DFT results

DFT-r2SCAN run on CsTiTa2S6 (space group P63/mcm), (0001) surface finished: surface energy per unit area = 0.21 J/m2
DFT-r2SCAN run on orthorhombic LiGdH2O(101) surface (space group Pnma) finished: surface energy per unit area = 0.89 J/m2